Computed values

| compound | space group | system | method | remark | result |
|---|---|---|---|---|---|
| TiIn | P4/mmm | (110) surface, 4.2 Å film | DFT (PBE) | - | theoretical energy gap 0.0 eV |
| Bi2Sb2SeTe5 | P-1 | substitutional Mg on the Bi site, 1 in 6 | PET-MAD-S 1.6+D3(BJ) (machine-learned potential) | - | substitution energy -1.5 eV |
| GaAlNi8La2 | P-6m2 | - | PET-OMat-S (machine-learned potential) | - | formation energy per atom -0.4 eV atom⁻¹ |
| NiPtV | Pmmm | (110) surface plane, 4.3 Å film | DFT (PBEsol) | - | WF 5.0 eV |
| GaBP2 | R3m | substitutional Si on the Ga site, under +1% of biaxial strain in the (0001) plane ({111} on the underlying cubic axes), 1 in 7 | DFT (PBE) | - | lattice parameter a 3.581 Å; c-axis length 17.62 Å; average bond length at the dopant site (4 nearest neighbors) 2.246 Å; change in cell volume per atom -0.311 % |
| CSi3 | P3m1 | substitutional As on the Si site (next to 1 C), 1 in 27 | TPSS | doubtful: it includes the strain energy of another functional's geometry | substitution energy 0.9 eV |
| ScGa5N6 | R3 | substitutional P on the N site (site 3 of 4), 1 in 12 | DFT (PBEsol) | - | theoretical largest Eg near the Fermi energy 1.643 eV; theoretical ε(lowest unoccupied) − ε(highest occupied) 1.643 eV |
| Zn3S2Se | Imm2 | (010) surface plane, 11.6 Å film | HSE06@PBE | - | electron affinity χ 3.4 eV |
| TiHf4S2Se8 | P3m1 | neutral Se vacancy (site 3 of 8), 45-atom cell, from the pure elements | r²SCAN+D3(BJ) | - | defect formation energy 4.1 eV |
| nickel cobalt sulphide | I41/amd | substitutional Pd on the Co site, 1 in 8 | DFT (PBE) | doubtful: it includes the strain energy of another functional's geometry | substitution energy 0.6 eV |
| beta-tin(IV) nitride | P63/m | substitutional O on the N site (site 2 of 2), 1 in 16 | DFT (PBEsol) | - | substitution energy -2.4 eV |
| ScZn2 | I41/amd | (001) surface, 17.7 Å film | PET-OMat-S (machine-learned potential) | - | surface energy 0.9 J m⁻² |